bare, unpassivated amorphous Al2O3, surface Al atom (bonded to 3 O, and to C of the adsorbate; 0.2 Å below the adsorbate-free surface's top heavy atom) beside reacted AlMe3 (split into C2H6Al (on Al and O) and CH3 (on Al)), surface concentration Γ = 0.90 nm⁻² / r2SCAN on r2SCAN+rVV10 geometries (remark: one small patch, and a learned potential made the glass; other products may be lower) / initial-state Bader charge of Al (no core hole): 2.46 e / final-state Bader charge of Al, including the core-hole charge: 2.82 e